Simulation summary

hybrid DFT (HSE06) predicts that Mn on Hf's site in HfSiO4 in I41/amd (net spin 3 μB at charge 0 and 4 μB at charge -1) has a transition level above valence band (0/-1) of 1.30 eV and a transition level below conduction band (0/-1) of 5.94 eV.
hybrid DFT (HSE06) gives the Bi_Ge defect in cristobalite-like germanium diselenide in I-42d, tetragonal (remark: spin-orbit coupling matters here, and is left out; a charge may not be stable; the host's gap may be too narrow; this method missed its lab check) a transition level above valence band (+1/0) of 0.78 eV, a transition level below conduction band (+1/0) of 1.66 eV, a transition level above valence band (0/-1) of 0.91 eV and a transition level below conduction band (0/-1) of 1.54 eV.
r2SCAN with HSE06 band edges gives the Pt_Al defect in cubic Al3GaP4 in P-43m, cubic (ordered alloy) (remark: spin-orbit coupling matters here, and is left out; less sure for a partly filled d or f shell) a transition level above valence band (+1/0) of 0.74 eV, a transition level below conduction band (+1/0) of 1.56 eV, a transition level above valence band (0/-1) of 1.28 eV and a transition level below conduction band (0/-1) of 1.03 eV.
DD-r2SCAN predicts that Bi_Si–F_i in silicon (Si) (total magnetic moment 0 μB for q = +2 and 1 μB for q = +1) (remark: one charge is never the lowest (negative U); the pair isn't bound at some charges) has a transition level above valence band (+2/+1) of 0.72 eV and a transition level below conduction band (+2/+1) of 0.43 eV.
hybrid DFT (HSE06) predicts that C_S in free-standing monolayer 2H-MoS2 under 2% biaxial compressive strain (remark: such values missed their lab check) has a transition level above valence band (0/-1) of 1.41 eV, a transition level below conduction band (0/-1) of 1.09 eV, a transition level relative to the vacuum level (0/-1) of -4.88 eV, a transition level above valence band (-1/-2) of 2.87 eV, a transition level below conduction band (-1/-2) of -0.37 eV and a transition level relative to the vacuum level (-1/-2) of -3.41 eV.
hybrid DFT (HSE06) predicts that an adsorbed Cl atom on suspended monolayer WS2 (2H phase) under 2% biaxial compression (remark: such values missed their lab check) has a transition level above valence band (0/-1) of 1.27 eV, a transition level below conduction band (0/-1) of 1.28 eV and a transition level relative to the vacuum level (0/-1) of -4.76 eV.
DD-RSH-CAM gives the Fe_C defect in orthorhombic silicon carbodiimide nitride (Si2CN4) in Aea2, orthorhombic (remark: less sure for a partly filled d or f shell; the carriers may be the host's own; a charge may not be stable; this method missed its lab check) a transition level above valence band (-1/-3) of 5.58 eV, a transition level below conduction band (-1/-3) of 1.88 eV, a transition level above valence band (-3/-4) of 6.74 eV and a transition level below conduction band (-3/-4) of 0.72 eV.
DFT (r2SCAN) predicts that S_N–H_i in gallium nitride (GaN) (M_tot = 1 μ_B at q = +1, M_tot = 0 μ_B at q = 0, metastable state at q = +1) (remark: one charge is never the lowest (negative U); the pair isn't bound at some charges; this method missed its lab check) has a transition level above valence band (+1/0) of 0.79 eV and a transition level below conduction band (+1/0) of 1.58 eV.
hybrid DFT (HSE06) predicts that Mg_Hf–Va_O in HZO (HfZrO4) in Pc, monoclinic (at an O site coordinated by 2 Hf and 1 Zr (mean distance 2.11 Å), magnetic moment 0 μB in charge state +2 and 1 μB in charge state +1) (remark: one charge is never the lowest (negative U)) has a transition level above valence band (+2/+1) of 1.32 eV and a transition level below conduction band (+2/+1) of 4.30 eV.
r2SCAN+rVV10 with HSE06 band edges + a hydrogenic model with r2SCAN's band mass predicts that the I_Te defect in rhombohedral bismuth telluride in R-3m, rhombohedral (substitutional site 3a, coordination number 6 with Bi ligands, mean bond length at the site 3.27 Å) (remark: spin-orbit coupling matters here, and is left out; this method missed its lab check) has a transition level above valence band (+1/0) of 0.84 eV and a transition level below conduction band (+1/0) of 0.00 eV.
hybrid DFT (HSE06) predicts that the Ir_Hf defect in t-hafnium oxide (remark: spin-orbit coupling matters here, and is left out; less sure for a partly filled d or f shell; the host's gap may be too narrow) has a transition level above valence band (+2/+1) of 1.63 eV, a transition level below conduction band (+2/+1) of 4.71 eV, a transition level above valence band (+1/0) of 2.17 eV, a transition level below conduction band (+1/0) of 4.16 eV, a transition level above valence band (0/-1) of 3.18 eV and a transition level below conduction band (0/-1) of 3.16 eV.
hybrid DFT (HSE06) predicts that Pd on Ga's site in zinc-blende GaP in F-43m (net spin 2 μB at charge -1 and 1 μB at charge -2) (remark: the spin is unsure) has a transition level above valence band (-1/-2) of 1.42 eV and a transition level below conduction band (-1/-2) of 0.84 eV.
DD-RSH-CAM predicts that Ga on Ta's site in ferroelectric LiTaO3 in R3c has a transition level above valence band (+3/+2) of 2.10 eV, a transition level below conduction band (+3/+2) of 4.44 eV, a transition level above valence band (+2/-2) of 2.35 eV and a transition level below conduction band (+2/-2) of 4.19 eV.
In the lab, CdS (P63mc) shows a defect level below the conduction band of 0.03 eV (for I, donor, S site) and a defect level below the conduction band of 0.03 eV (for I, donor, on S site). r2SCAN+rVV10 with HSE06 band edges + a hydrogenic model with r2SCAN's band mass predicts that I on S's site in wurtzite CdS in P63mc (remark: this method missed its lab check) has a transition level above valence band (+1/0) of 2.20 eV and a transition level below conduction band (+1/0) of 0.03 eV.
DFT (r2SCAN) predicts that an extra Ni atom in amorphous GeS2 (mean over cells' lowest sites) (remark: not checked against measurements; a learned potential made the glass; the guest binds to a flaw of the glass in some cells; charge or spin leaves the guest in some cells) has a transition level above valence band (+1/0) of 0.24 eV.
DD-r2SCAN predicts that a vacancy of N in BN in F-43m (net spin 1 μB at charge +2 and 0 μB at charge +1) has a transition level above valence band (+2/+1) of 1.14 eV and a transition level below conduction band (+2/+1) of 5.54 eV.
PBEsol on r2SCAN geometries gives tin interstitial in amorphous Ta3N5 (energetically preferred site of each cell, arithmetic mean over cells) (remark: not checked against measurements; a learned potential made the glass) a transition level above valence band (+4/+2) of 0.88 eV.
r2SCAN+rVV10 with HSE06 band edges gives the Mo_i defect in tetragonal AlGaSb2 in P-4m2, tetragonal (ordered alloy) (remark: a lower state may be missing; spin-orbit coupling matters here, and is left out; less sure for a partly filled d or f shell; a charge may not be stable) a transition level above valence band (+2/+1) of 0.10 eV and a transition level below conduction band (+2/+1) of 0.99 eV.
hybrid DFT (HSE06) gives N_O–Zr_Si in alpha-quartz silica in P3221, trigonal (energetically preferred configuration in each charge state) (remark: the pair may not be bound; not checked against measurements) a transition level above valence band (+1/0) of 1.71 eV.
r2SCAN+rVV10 with HSE06 band edges gives the Si_S defect in triclinic Ge4Se3S in P-1, triclinic (ordered alloy) a transition level above valence band (0/-2) of 0.52 eV and a transition level below conduction band (0/-2) of 0.93 eV.
hybrid DFT (HSE06) predicts that Mg on Si's site next to interstitial H in 4H-SiC in P63mc (on the quasi-cubic site of Si, net spin 2 μB at charge +1 and 1 μB at charge 0, in a metastable form at charge +1) has a transition level above valence band (+1/0) of 0.22 eV and a transition level below conduction band (+1/0) of 2.92 eV.
DD-RSH-CAM gives the Sc_Ti defect in cubic strontium titanate in Pm-3m, cubic (remark: less sure for a partly filled d or f shell; set by a bond between the host's own atoms, which hardly bind the guest; this method missed its lab check) a transition level above valence band (+1/-1) of 0.98 eV and a transition level below conduction band (+1/-1) of 3.29 eV.
DD-r2SCAN predicts that Hf on Si's site next to interstitial O in beta-Si3N4 in P63/m (net spin 1 μB at charge -1 and 0 μB at charge -2, in a metastable form at charge -1) (remark: one charge is never the lowest (negative U)) has a transition level above valence band (-1/-2) of 2.52 eV and a transition level below conduction band (-1/-2) of 4.44 eV.
DD-r2SCAN predicts that the Va_Y defect in C-type yttrium oxide (at the Y site with 6 O neighbors (average distance 2.28 Å), spin moment 0 μB in the -1 charge state and 1 μB in the -2 charge state, with the -2 charge state in a metastable structure) (remark: one charge is never the lowest (negative U)) has a transition level above valence band (-1/-2) of 2.32 eV and a transition level below conduction band (-1/-2) of 4.50 eV.
DFT (r2SCAN) gives C_O–Nb_Zr in monoclinic zirconia in P21/c, monoclinic (energetically preferred configuration in each charge state) (remark: its two charges lie on unlike sites or axes; not checked against measurements) a transition level above valence band (+3/-1) of 1.93 eV, a pressure coefficient of the transition level's height above the valence band (+3/-1) of 4 meV/GPa and a pressure coefficient of the transition level's depth below the conduction band (+3/-1) of -4 meV/GPa.
hybrid DFT (HSE06) predicts that F_O–Ti_Mg in magnesium oxide (MgO) (energetically preferred configuration in each charge state) (remark: the pair may not be bound; not checked against measurements) has a transition level above valence band (+2/+1) of 4.26 eV, a pressure coefficient of the transition level's height above the valence band (+2/+1) of -4 meV/GPa and a pressure coefficient of the transition level's depth below the conduction band (+2/+1) of 68 meV/GPa.
HISS gives Cu_Zn–Va_Zn in zinc oxide (ZnO) (M_tot = 2 μ_B at q = -1, M_tot = 1 μ_B at q = -2, metastable state at q = -1) (remark: this method missed its lab check) a transition level above valence band (-1/-2) of 1.48 eV and a transition level below conduction band (-1/-2) of 1.98 eV.
r2SCAN+rVV10 with HSE06 band edges predicts that the As_Zn defect in tetragonal ZnMgSe2 in P-4m2, tetragonal (ordered alloy) (remark: the host's gap may be too narrow) has a transition level above valence band (+1/0) of 1.84 eV, a transition level below conduction band (+1/0) of 1.10 eV, a transition level above valence band (0/-1) of 2.37 eV and a transition level below conduction band (0/-1) of 0.57 eV.
DD-RSH-CAM predicts that interstitial Mo in ZrSiO4 in I41/amd (remark: a lower state may be missing; less sure for a partly filled d or f shell; an unsure finite-size correction; this method missed its lab check) has a transition level above valence band (+6/+5) of 1.21 eV and a transition level below conduction band (+6/+5) of 6.79 eV.
G0W0@r2SCAN + r2SCAN relaxation energies predicts that Ir incorporated on the Bi sublattice in Aurivillius-phase Ta2Bi2SrO9 in Cmc21, orthorhombic (remark: spin-orbit coupling matters here, and is left out; less sure for a partly filled d or f shell; a charge may not be stable; the host's gap is unsure; not converged with the cell's size; not checked against measurements) has a transition level above valence band (-1/-2) of 3.48 eV.
DD-r2SCAN gives the Ag_i defect in corundum (alumina) (total magnetic moment 1 μB for q = +2 and 0 μB for q = +1) (remark: the same atoms are lower as another defect) a transition level above valence band (+2/+1) of 2.88 eV and a transition level below conduction band (+2/+1) of 7.27 eV.
DD-RSH-CAM gives the Nb_Ge defect in alpha-germanium selenide (remark: less sure for a partly filled d or f shell) a transition level above valence band (+1/0) of 0.46 eV and a transition level below conduction band (+1/0) of 0.85 eV.